Calculated properties

| Compound | Symmetry | System | Method | Remark | Result |
|---|---|---|---|---|---|
| SiO₂ | P3₁21, no. 152 | α-quartz structure, in shear on (01-11) along [-12-1-3], other stresses relaxed | r²SCAN | the indices depend on the axes' setting, which may be turned 180° about c from the usual one | strain energy at 1.4% shear strain 0.3 meV/atom; strain energy at 3.5% shear strain 1.7 meV/atom; strain energy at 7% shear strain 6.4 meV/atom; strain energy at 10.5% shear strain 14.1 meV/atom; strain energy at 14% shear strain 24.6 meV/atom; strain energy at 17.5% shear strain 38.1 meV/atom |
| adsorbed H₂O₂ on a hydroxylated monoclinic HfO₂(1̄11) slab with 2.3 terminal OH, 2.3 bridging OH and 2.3 H₂O per square nanometre | - | coverage 0.76 per nm², intact | r2SCAN+rVV10 | not checked against measurements | adsorption energy E_ads (negative = exothermic) -1.44 eV |
| (O₂)_i in a-InGaZnO₄ (270 K/ps quench) | - | at a site beside a void where it rests at charge 0 as a triplet O2 molecule, with O bonded to no metal, and O bonded to In at 2.52 Å | r²SCAN | a learned potential made the glass; not checked against measurements, and a related check on crystals missed; one site in one model; in a larger cell the conduction band may take its electrons | effective correlation energy U 0.47 eV |
| Langmuir–Hinshelwood step RuOF₄* + BH₂* → RuOF₃* + BH₂F* on Ru(0001) | - | - | harmonic transition-state theory on RPBE//rev-vdW-DF2 | a bond is so stretched that an adsorbate may be little more than its pieces | log10(k_rev/s⁻¹) at 300 °C, per site at unit coverages -7.8 |